reaction RuF5* → RuF4* + F* on Ru/Si-terminated CsCl-type RuSi(110) precovered with 10.3 F per nm², 0.97 nm² cell by harmonic transition-state theory on rev-vdW-DF2 (remark: this method missed its lab check on clean surfaces' barriers; the surface itself rearranges; the layer rearranges into a lower form than its reference; an adsorbed state may be short-lived; the layer has a lower arrangement that the search missed; counts from the reactant's rearranged layer; the top may be too high, as its layer is in a higher form than the reactant's; the search may have missed a lower arrangement of the layer; may include a further rebuilding of the surface; the layer is metastable; no saddle was found on the path; may be too fast, as any rise to the separated fragments isn't counted) → log10 of the forward rate constant in s⁻¹ (200 °C) 9.8, log10 of the forward rate constant in s⁻¹ (300 °C) 10.6, log10 of the forward rate constant in s⁻¹ (400 °C) 11.1
conversion of the ring species cyclo[CH2CH2CH2CH2CH2CH]* to cyclo[CH2CH2CH2CH2CHCH]* with release of H* onto Ir(100) by harmonic transition-state theory on r2SCAN+rVV10//rev-vdW-DF2 (remark: the same calculation in rev-vdW-DF2 missed its lab check on barriers) → log10 of the forward rate constant in s⁻¹ (200 °C) 10.3, log10 of the forward rate constant in s⁻¹ (300 °C) 10.8, log10 of the forward rate constant in s⁻¹ (400 °C) 11.1, log10 of the backward rate constant in s⁻¹ (300 °C, per site at unit coverages) 3.8